First-principles data

compound	symmetry	theory	remark	theoretical band gap [eV]
orthorhombic Cl1 F2 K3	Immm	HSE06 hybrid DFT	-	6.69
orthorhombic Gd3 Zn11	Immm	r2SCAN meta-GGA	-	0.00
rhombohedral Ca2 Pd7 Pt2 Sr1	R-3m	r2SCAN meta-GGA	-	0.00
tetragonal Ru1 Ta2 W2	I4/mmm	r2SCAN meta-GGA	-	0.00
monoclinic Ge2 S3 Sc6 Si1	C2/m	r2SCAN meta-GGA	-	0.00
SrCa2Mg	P4/mmm	r2SCAN meta-GGA	-	0.00
monoclinic C12H14CdCl4N2	P21/c	HSE06 hybrid DFT	-	4.33
monoclinic Ba1 Ga1 La1 S4	P21/m	HSE06 hybrid DFT	-	2.49
Tl2SrZnF6	C2/m	HSE06 hybrid DFT	-	5.28
tetragonal La1 S2 Y1	P4/mmm	HSE06 hybrid DFT	-	0.00
Cs3Ag2ScCl8	P-3m1	r2SCAN+rVV10	-	3.42
orthorhombic Bi1 Br1 O2 Ra1	Cmcm	HSE06 hybrid DFT	-	4.08
orthorhombic La8 S11	Cmcm	HSE06 hybrid DFT	-	0.00
rhombohedral Co2 Cu1 Ni1	R3m	r2SCAN meta-GGA	-	0.00
rhombohedral K3 Se8 Tb3 Th1	R-3m	HSE06 hybrid DFT	4f levels left out	2.75
monoclinic Cu2 Li2 Se4 Th1	C2/m	r2SCAN meta-GGA	-	1.04
AuCm3O6	P-1	HSE06 hybrid DFT	-	2.60
monoclinic Br4 F2 Pa1 Tl2	C2/m	HSE06 hybrid DFT	-	2.87
monoclinic MgCl2·12H2O	P21/c	HSE06 hybrid DFT	-	6.93
trigonal Ba2 Ca1 Se3	P-3m1	r2SCAN+rVV10	-	2.21
monoclinic F1 K1 Se1 Tl2	P21/m	HSE06 hybrid DFT	-	1.60
triclinic C16H24N6O10	P-1	HSE06 hybrid DFT	-	2.14
orthorhombic Ag2 Ge1 S4 Sn1	Pmn21	HSE06 hybrid DFT	-	2.19
tetragonal La1 Mo1 O4	I41/a	HSE06 hybrid DFT	-	1.65